First-principles data

ordered Ge0.75Si0.25 (space group Pmma), +1.5% (010) biaxial strain by rVV10 -> E_strained − E_unstrained 3.943 meV per atom, mean in-plane normal stress in the tension-positive convention 1.807 GPa
Al2BP3 (space group P3m1), under biaxial strain of -1.5% in the (0001) plane, other dimensions fixed by vdW-DF-cx -> E_strained − E_unstrained 5.627 meV per atom, mean in-plane normal stress in the tension-positive convention -3.469 GPa
ordered Hg0.6Zn0.4Te (space group I-4m2), +2.4% strain along the [001] axis, no transverse cell relaxation by PET-OMAD-S+D3(BJ) (machine-learned potential) -> E_strained − E_unstrained 3.305 meV per atom, uniaxial stress (tension positive) 1.413 GPa
TiWCu intermetallic (space group P4/nmm), +3.6% (110) biaxial strain by EAM (force field) -> E_strained − E_unstrained 29.78 meV per atom, mean in-plane normal stress in the tension-positive convention 7.968 GPa
B2 NiMn (space group Pm-3m), uniaxial [001] strain of +3% by PET-OMat-S (machine-learned potential) -> E_strained − E_unstrained 1.320 meV per atom, uniaxial stress (tension positive) 1.023 GPa
CdAlSbSe (space group R3m), -3.6% (0001) biaxial strain by DFT-PBEsol -> E_strained − E_unstrained 25.04 meV per atom, mean in-plane normal stress in the tension-positive convention -3.946 GPa
InGa2AlAs4 (space group Pmm2), -1.6% biaxial strain in the (001) plane by DFT-PBEsol -> E_strained − E_unstrained 3.994 meV per atom, mean in-plane normal stress in the tension-positive convention -1.700 GPa
Sc2InN3 (scandium indium nitride) (space group Immm), -1.6% (010) biaxial strain by PET-MAD-S 1.6 (machine-learned potential) -> E_strained − E_unstrained 7.354 meV per atom, mean in-plane normal stress in the tension-positive convention -6.584 GPa
KGaSe2 (potassium gallium selenide) (space group C2/c), under biaxial strain of +2.4% in the (001) plane, other dimensions fixed by DFT-r2SCAN -> E_strained − E_unstrained 3.041 meV per atom, mean in-plane normal stress in the tension-positive convention 0.624 GPa
AgAlSe2 (silver aluminum selenide) (space group P3m1), under biaxial strain of -1.5% in the (0001) plane, other dimensions fixed by DFT-PBEsol -> E_strained − E_unstrained 4.742 meV per atom, mean in-plane normal stress in the tension-positive convention -2.463 GPa
CoPdGe4 (cobalt palladium germanide) (space group R-3m), under biaxial strain of -3% in the (0001) plane, other dimensions fixed by PET-OMat-S (machine-learned potential) (remark: doubtful: it relaxed to a cell whose proportions differ from the given one's by over 8%) -> E_strained − E_unstrained 24.59 meV per atom, mean in-plane normal stress in the tension-positive convention -8.167 GPa
Ba2LaRuO6 (barium lanthanum ruthenium oxide) (space group P-1), +0.5% (100) biaxial strain by MACE-MPA-0+D3(BJ) (machine-learned potential) (remark: not the ground state) -> E_strained − E_unstrained 0.430 meV per atom, mean in-plane normal stress in the tension-positive convention 0.868 GPa
ordered InAs0.8Sb0.2 (space group I-4), +3.6% shear, axes [001] and [110] by r2SCAN+SOC -> E_strained − E_unstrained 4.228 meV per atom, stress in shear 1.280 GPa
In2Ga2PSb3 (space group P3m1), -1.6% uniaxial strain along [0001] by r2SCAN+rVV10 -> E_strained − E_unstrained 2.509 meV per atom, uniaxial stress (tension positive) -1.717 GPa
GeBi4Te7 (space group P-3m1), uniaxial [11-20] strain of -0.8% by rVV10 -> E_strained − E_unstrained 0.339 meV per atom, uniaxial stress (tension positive) -0.389 GPa
SnBi2Se2Te2 (space group R3m), +1.6% (0001) biaxial strain by vdW-DF-cx -> E_strained − E_unstrained 3.492 meV per atom, mean in-plane normal stress in the tension-positive convention 1.045 GPa